With r2SCAN, we obtain for the (110) facet of cubic AlSb (10.9 Å thick) an average nearest-neighbor distance ⟨dNN⟩ of 2.660 Å, a slab thickness between the outermost nuclei of 9.240 Å and a separation of the closest pair of atoms of 2.639 Å. With PBEsol, we obtain for the (11-20) surface of Be3ZnS2Se2 [R3m] (3.6 Å film) an average nearest-neighbor distance ⟨dNN⟩ of 2.085 Å, a slab thickness between the outermost nuclei of 2.694 Å and a separation of the closest pair of atoms of 1.995 Å. Calculations on the (110) surface of OsRuAs4 [P2/m] (5.3 Å film) with PBE yield an average nearest-neighbor distance ⟨dNN⟩ of 2.429 Å, a slab thickness between the outermost nuclei of 2.987 Å and a separation of the closest pair of atoms of 2.416 Å. With PBE, we obtain for the (100) surface of CaMnO3 [Pnma] (8.0 Å film) (remark: not the ground state) an average nearest-neighbor distance ⟨dNN⟩ of 1.934 Å, a slab thickness between the outermost nuclei of 7.298 Å and a separation of the closest pair of atoms of 1.724 Å. With PBE+D3(BJ), we obtain for a 2D sheet of Bi₂Te₃ [R-3m, rhombohedral] (2L) an average nearest-neighbor distance ⟨dNN⟩ of 3.098 Å, a separation of the outermost nuclei along the surface normal of 17.71 Å and a mean interlayer distance of 10.16 Å. With PBEsol, we obtain for the (110) surface of Pb4TeSSe2 [P4mm] (15.4 Å film) an average nearest-neighbor distance ⟨dNN⟩ of 2.880 Å, a slab thickness between the outermost nuclei of 12.75 Å and a separation of the closest pair of atoms of 2.734 Å. Calculations on the (001) facet of MgHf₂O₅ [Cmcm, orthorhombic] (5.2 Å thick) with r2SCAN yield an average nearest-neighbor distance ⟨dNN⟩ of 1.923 Å, a slab thickness between the outermost nuclei of 4.309 Å and a separation of the closest pair of atoms of 1.833 Å. With PBE, we obtain for the (100) facet of PdNiB [Pmn2₁, orthorhombic] (4.6 Å thick) an average nearest-neighbor distance ⟨dNN⟩ of 1.974 Å, a slab thickness between the outermost nuclei of 3.206 Å and a separation of the closest pair of atoms of 1.907 Å. Calculations on the (100) facet of SbSe₃ [P4/mmm, tetragonal] (8.7 Å thick) with PBEsol yield an average nearest-neighbor distance ⟨dNN⟩ of 2.660 Å, a slab thickness between the outermost nuclei of 5.924 Å and a separation of the closest pair of atoms of 2.580 Å. With PBEsol, we obtain for the (100) facet of InGaAlAs₃ [Imm2, orthorhombic] (4.1 Å thick) an average nearest-neighbor distance ⟨dNN⟩ of 2.439 Å, a slab thickness between the outermost nuclei of 2.713 Å and a separation of the closest pair of atoms of 2.400 Å. With LDA, we obtain for the (010) facet of LiSrSb [Pnma, orthorhombic] (9.5 Å thick) an average nearest-neighbor distance ⟨dNN⟩ of 2.846 Å, a slab thickness between the outermost nuclei of 9.142 Å and a separation of the closest pair of atoms of 2.680 Å. With PBEsol, we obtain for the (11-20) facet of LiIr [P-6m2, hexagonal] (5.3 Å thick) an average nearest-neighbor distance ⟨dNN⟩ of 2.530 Å, a slab thickness between the outermost nuclei of 4.889 Å and a separation of the closest pair of atoms of 2.414 Å. With PBEsol, we obtain for the (11-20) facet of ordered AlP₀.₅Sb₀.₅ [P3m1, trigonal] (4.1 Å thick) an average nearest-neighbor distance ⟨dNN⟩ of 2.385 Å, a slab thickness between the outermost nuclei of 2.997 Å and a separation of the closest pair of atoms of 2.303 Å. Calculations on a sheet of 6R-TaS2 [R3m] (1 layer) with PBE+D3(BJ) yield an average nearest-neighbor distance ⟨dNN⟩ of 2.472 Å, a separation of the outermost nuclei along the surface normal of 3.135 Å and a length of lattice vector a of 3.312 Å. Calculations on the (110) facet of zinc-blende AlP [F-43m, cubic] (9.7 Å thick) with PBE yield an average nearest-neighbor distance ⟨dNN⟩ of 2.358 Å, a slab thickness between the outermost nuclei of 8.150 Å and a separation of the closest pair of atoms of 2.333 Å. With LDA, we obtain for the (11-20) surface of Y3C2Br [P-3m1] (5.4 Å film) an average nearest-neighbor distance ⟨dNN⟩ of 2.411 Å, a slab thickness between the outermost nuclei of 4.021 Å and a separation of the closest pair of atoms of 2.219 Å. Calculations on the (0001) facet of Sc₂O₃ [R-3c, rhombohedral] (9.6 Å thick) with r2SCAN yield an average nearest-neighbor distance ⟨dNN⟩ of 2.031 Å, a slab thickness between the outermost nuclei of 7.073 Å and a separation of the closest pair of atoms of 1.950 Å. With PBEsol, we obtain for the (11-20) facet of ferroelectric LiNbO₃ (5.1 Å thick) an average nearest-neighbor distance ⟨dNN⟩ of 1.850 Å, a slab thickness between the outermost nuclei of 4.721 Å and a separation of the closest pair of atoms of 1.782 Å. Calculations on the (100) surface of WMoSi4 [C2/m] (4.0 Å film) with PBEsol yield an average nearest-neighbor distance ⟨dNN⟩ of 2.509 Å, a slab thickness between the outermost nuclei of 2.294 Å and a separation of the closest pair of atoms of 2.483 Å. Calculations on a 2D sheet of ordered SnS₀.₅Se₁.₅ [Cm, monoclinic] (3L) with r²SCAN+D3(BJ) yield an average nearest-neighbor distance ⟨dNN⟩ of 2.649 Å, a separation of the outermost nuclei along the surface normal of 15.55 Å and a mean interlayer distance of 6.181 Å. Calculations on a (110) film of AlNi (about 10 Å thick, with Ti for the outermost Al) with PBE yield an average nearest-neighbor distance ⟨dNN⟩ of 2.478 Å, a separation of the outermost nuclei along the surface normal of 8.553 Å and a substituent–host nearest-neighbor distance in the film of 2.523 Å. With PBEsol, we obtain for the (010) surface of ZrPtSi2 [Pmn21] (11.5 Å film) an average nearest-neighbor distance ⟨dNN⟩ of 2.510 Å, a slab thickness between the outermost nuclei of 10.21 Å and a separation of the closest pair of atoms of 2.374 Å. With PBEsol, we obtain for the (001) surface of CrB [Cmcm] (7.2 Å film) an average nearest-neighbor distance ⟨dNN⟩ of 1.935 Å, a slab thickness between the outermost nuclei of 5.798 Å and a separation of the closest pair of atoms of 1.746 Å. Calculations on the (010) facet of ordered In₀.₂₅Ga₀.₅Al₀.₂₅P [Cm, monoclinic] (5.9 Å thick) with PBE yield an average nearest-neighbor distance ⟨dNN⟩ of 2.382 Å, a slab thickness between the outermost nuclei of 4.577 Å and a separation of the closest pair of atoms of 2.332 Å. With PBEsol, we obtain for the (001) facet of CrB-type NiB (10.4 Å thick) an average nearest-neighbor distance ⟨dNN⟩ of 1.928 Å, a slab thickness between the outermost nuclei of 8.825 Å and a separation of the closest pair of atoms of 1.786 Å. With PBEsol, we obtain for the (11-20) facet of ordered MgS₀.₅Te₀.₅ [P3m1, trigonal] (8.6 Å thick) an average nearest-neighbor distance ⟨dNN⟩ of 2.520 Å, a slab thickness between the outermost nuclei of 7.439 Å and a separation of the closest pair of atoms of 2.346 Å. Calculations on the (100) facet of ordered CdS₀.₅Se₀.₅ [Pmn2₁, orthorhombic] (6.3 Å thick) with r2SCAN yield an average nearest-neighbor distance ⟨dNN⟩ of 2.524 Å, a slab thickness between the outermost nuclei of 4.687 Å and a separation of the closest pair of atoms of 2.471 Å. Calculations on the (100) facet of Rh₂Sn [Pnma, orthorhombic] (8.3 Å thick) with PBEsol yield an average nearest-neighbor distance ⟨dNN⟩ of 2.594 Å, a slab thickness between the outermost nuclei of 7.203 Å and a separation of the closest pair of atoms of 2.553 Å. Calculations on the (11-20) facet of HfLiGa [P-6m2, hexagonal] (6.6 Å thick) with PBE yield an average nearest-neighbor distance ⟨dNN⟩ of 2.632 Å, a slab thickness between the outermost nuclei of 5.188 Å and a separation of the closest pair of atoms of 2.447 Å. Calculations on a 2D sheet of 3R-MoSe₂ [R3m, rhombohedral] (3L) with PBE+D3(BJ) yield an average nearest-neighbor distance ⟨dNN⟩ of 2.529 Å, a separation of the outermost nuclei along the surface normal of 16.06 Å and a mean interlayer distance of 6.356 Å. With rev-vdW-DF2, we obtain for a 2D sheet of ordered NiPS₁.₅Te₁.₅ [Cm, monoclinic] (1 monolayer) an average nearest-neighbor distance ⟨dNN⟩ of 2.242 Å, a separation of the outermost nuclei along the surface normal of 3.226 Å, a length of lattice vector a of 6.190 Å and a unit cell dimension b of 11.28 Å. With PBEsol, we obtain for the (010) facet of GeSc₂Se₂Te₂ [Imm2, orthorhombic] (8.5 Å thick) an average nearest-neighbor distance ⟨dNN⟩ of 2.659 Å, a slab thickness between the outermost nuclei of 6.253 Å and a separation of the closest pair of atoms of 2.580 Å.